Simulation summary

When Pb4SnS5 (R-3m) is calculated with PBEsol, the lattice constant a is 4.150 Å and the lattice constant c is 50.84 Å.
When a (001)-oriented surface of Pd4Te (P-421c) (t_film = 14.4 Å) is calculated with r2SCAN+SOC, the density of states within about 0.2 eV of the Fermi level is 0.599 states/eV per atom.